InAlAsSb (Pmmn), (100) surface, 17.5 Å film | HISS | work function Φ 4.21 eV
ZnNiLa2O6 (R-3, #148), (11-20) surface plane, 11.0 Å film | r2SCAN meta-GGA | average distance from each atom to its closest neighbor 1.980 Å | vertical distance between the film's topmost and bottommost nuclei 10.25 Å | shortest nearest-neighbor distance 1.791 Å
Au2CoLa5 (Pbam, #55), (0 1 0) surface plane, 6.2 Å film | DFT (PBEsol) | electronic density of states near the Fermi level (within about 0.2 eV) 1.387 states/eV per atom
zinc(II) oxide (Pnma, #62), (0 0 1) surface plane, 10.4 Å film | r2SCAN meta-GGA | ionization potential 5.44 eV [expt.: ZnO (P63mc): ionisation energy = 8 eV (approximate)]
VSc2C2 (C2/c, #15), (0 1 0) surface plane, 4.8 Å film | r2SCAN meta-GGA | specific surface energy 2.15 J m⁻²
SrCaHf2O6 (Imm2), In substituting for Hf, 1 in 6 | DFT (PBEsol) | total magnetic moment per cell 0.952 μB | maximum local spin moment 0.127 μB
CdMgSTe (R3m, #160), (11-20) surface plane, 4.3 Å film | PET-MAD-S 1.6+D3(BJ) (machine-learned potential) | specific surface energy 0.39 J m⁻²
Sn4S3Se3Te2 (Pm), neutral Sn-on-Te antisite (site 2 of 2), 24-atom cell | HISS | electronic density of states near the Fermi level (within about 0.4 eV) 0.165 states/eV per atom